r2SCAN run on interstitial C atom in the vicinity of the a-Al2O3/a-InGaZn4O7 interface, 3.5 Å into the amorphous InGaZn4O7 from interface 2, bonded to 3 O at charge +4, bonded to 1 In + 2 O at charge +2 (remark: one site in one model; one charge is only metastable; the glass itself may hold the carrier; includes a wider rearrangement of the stack; not converged with the cell's size; the same calculation in HSE06 missed its lab check) finished: transition level above valence band of amorphous InGaZn4O7 (+4/+3) = 2.06 eV